First-principles data

DFT (r2SCAN) gives Cs2ReF7 in C2/c a size of the Re NMR quadrupolar coupling CQ of 1020 MHz and a highest pure quadrupole resonance frequency of rhenium of 299 MHz.
DFT (r2SCAN) predicts that TiPd3 in #194 has a size of the Pd NMR quadrupolar coupling CQ of 100 MHz and a highest pure quadrupole resonance frequency of palladium of 30.1 MHz.
r²SCAN+rVV10 predicts that NaLi2IBr2 in #36 has a size of the Li NMR quadrupolar coupling CQ of 0.038 MHz, a highest pure quadrupole resonance frequency of lithium of 0.020 MHz, a principal EFG component Vzz at the I site of -3.07 ×10²¹ V/m², an asymmetry parameter of the electric field gradient at I of 0.83, a size of the I NMR quadrupolar coupling CQ of 51.0 MHz and a highest pure quadrupole resonance frequency of iodine of 13.9 MHz.
r²SCAN+U predicts that NiGaTeO6 in P-31c has a size of the Ga NMR quadrupolar coupling CQ of 14.8 MHz, a highest pure quadrupole resonance frequency of gallium of 8.27 MHz, a principal EFG component Vzz at the Te site of -5.26 ×10²¹ V/m², an asymmetry parameter of the electric field gradient at Te of 0.75, a principal EFG component Vzz at the O site of -10.3 ×10²¹ V/m² and an asymmetry parameter of the electric field gradient at O of 0.92.